Calculated properties

Calculations on a complex of strontium substituting for lanthanum and the hydrogen interstitial (Sr_La–H_i) in A-lanthanum(III) oxide (charge -1, spin 1/2, about Cs symmetry, nucleus: Sr with 7 O at 2.44 to 2.87 Å and 1 H at 2.71 Å, part of the defect, 2.71 Å from the atom with the most spin) with PBEsol on HSE06 geometries (remark: this charge is never the stable one) yield a C_Q(⁸⁷Sr) of 49.1 MHz and a Voronoi spin population of the atom of -0.001 electrons.
With HSE, we obtain for a complex of sodium substituting for strontium and scandium substituting for titanium (Na_Sr–Sc_Ti) in antiferrodistortive strontium titanium oxide (charge -1, spin 1/2, about C1 symmetry, nucleus: Sr with 12 O at 2.63 to 2.88 Å, 2.87 Å from the atom with the most spin) (remark: this charge is never the stable one; some of the distortion may be the host's own) a C_Q(⁸⁷Sr) of 6.26 MHz, a nuclear quadrupole coupling asymmetry η of 0.39, a Voronoi spin population of the atom of -0.002 electrons, a local s-channel spin population (PAW-sphere projection) of -0.002 electrons and a d-orbital spin population in the atom's PAW sphere of -0.002 electrons.
Calculations on a complex of scandium substituting for hafnium and strontium substituting for hafnium (Sc_Hf–Sr_Hf) in ordered Hf0.5Zr0.5O2 (Pc) (polar orthorhombic phase, Hf and Zr in alternate (001) planes, charge 0, spin 1/2, about C1 symmetry, nucleus: Sr with 8 O at 2.32 to 3.12 Å, part of the defect, 2.32 Å from the atom with the most spin) with DD-PBE0 on HSE06 geometries (remark: a lower, rearranged state exists) yield a C_Q(⁸⁷Sr) of 53.1 MHz and a Voronoi spin population of the atom of 0.022 electrons.
With DD-PBE0 on HSE06 geometries, we obtain for a complex of strontium substituting for hafnium and a vacant oxygen site (Sr_Hf–Va_O) in monoclinic hafnium dioxide (charge +1, spin 1/2, on the O site with 3 Hf at a mean 2.08 Å, about C1 symmetry, nucleus: Sr with 7 O at 2.29 to 3.08 Å, part of the defect, 2.34 Å from the atom with the most spin) (remark: this charge is never the stable one; the sign means little, as η is near 1) a C_Q(⁸⁷Sr) of 124 MHz.